DFT results

With r2SCAN, we obtain for silicon incorporated on the hafnium sublattice in ferroelectric orthorhombic HfO₂ (C1-symmetric defect with net charge -2) a bond length Si-O (the shortest at the defect) of 1.748 Å and a net spin moment of 0 μB.